First-principles data

wurtzite gallium monophosphide, (112̄0) face, film thickness 7.7 Å
functional: PBEsol+D3(BJ)
electron affinity: 3.90 eV
lab value: GaP (F-43m): electron affinity 4 eV (300 K)

delta-gallium monoselenide, 2D form, 3-layer
functional: DFT (LDA)
electron affinity: 4.50 eV
lab value: GaSe (phase not stated): electron affinity 3.35 eV

TlI in Fm-3m, (001) surface, 3.6 Å film
functional: SCAN
electron affinity: 2.57 eV
lab value: TlI (Cmcm): electron affinity 3 eV (p-type)

SnGeSSe₃ in Cm, #8, 2D form, 2-layer
functional: revPBE+D3(BJ)
remark: doubtful
electron affinity: 5.52 eV

cubic KSF, (110) face, film thickness 5.7 Å
functional: DFT-PBEsol
electron affinity: 1.38 eV

gold indium selenide AuInSe₂, 2D form
functional: DFT-PBE
remark: doubtful
electron affinity: 4.53 eV

antimonselite (diantimony triselenide), 2D form, layer number N = 1
functional: rev-vdW-DF2
electron affinity: 4.60 eV
lab value: Sb2Se3 (Pnma): electron affinity 4.15 eV

Sn₃SSe₂ in P3̄m1, #164, (101̄0) face, film thickness 3.6 Å
functional: LAK
electron affinity: 4.12 eV

CuFeOSe in P3m1, (11-20) surface, 5.2 Å film
functional: DFT-PBE
remark: not the ground state
electron affinity: 5.05 eV

Hf₂ZrS₂Se₄ in Cm, #8, 2D form, layer number N = 1
functional: r²SCAN+D3(BJ)
electron affinity: 5.00 eV

HfZrO4 in Pc, (010) surface, 15.1 Å film
functional: SCAN
electron affinity: 3.48 eV

scandium indium nitride ScInN₂ in P4/mmm, #123, (110) face, film thickness 9.1 Å
functional: revPBE
electron affinity: 3.34 eV

tin(IV) oxide (SnO₂), film with its surfaces parallel to the (010) planes, thickness: approx. 12 Å
functional: DFT-PBE
electron affinity: 6.35 eV

BiSb₃Se₆ in Cm, #8, 2D form, 2-layer
functional: DFT (LDA)
electron affinity: 5.32 eV

plumbous iodide (PbI₂) in P4₂/mnm, #136, (001) face, film thickness 11.8 Å
functional: DFT-PBE
electron affinity: 4.01 eV

KO3Br in R3m, (11-20) surface, 9.1 Å film
functional: SCAN
electron affinity: 2.28 eV

GeSi₅ in I4̄m2, #119, (100) face, 3.9 Å thick hydrogen-passivated film
functional: WC
electron affinity: 3.02 eV

yttrium scandium gallium nitride Y₂ScGaN₄ in R3m, #160, (112̄0) face, film thickness 4.9 Å
functional: DFT-PBE
electron affinity: 2.88 eV

sodium silver fluoride Na₃Ag₂F₅ in Immm, #71, (010) face, film thickness 7.3 Å
functional: DFT-PBE
electron affinity: 3.55 eV

potassium zinc oxide K₂Zn₆O₇ in P4₂/mnm, #136, (110) face, film thickness 7.7 Å
functional: WC
electron affinity: 3.45 eV

barium zinc fluoride (BaZnF₄) in Cmc2₁, #36, (110) face, film thickness 12.1 Å
functional: DFT-PBEsol
electron affinity: 1.60 eV

BiSbSTe2 in R3m, sheet, 2 layers
functional: optB86b-vdW
remark: doubtful
electron affinity: 4.19 eV

indium gallium oxide InGaO₃ in R3̄, #148, (0001) face, film thickness 9.4 Å
functional: DFT-PBE
electron affinity: 4.36 eV

ditantalum pentoxide (Ta₂O₅) in Pmmn, #59, (010) face, film thickness 6.6 Å
functional: DFT-PBE
electron affinity: 3.69 eV
lab value: Ta2O5 (phase not stated): electron affinity 3.3 eV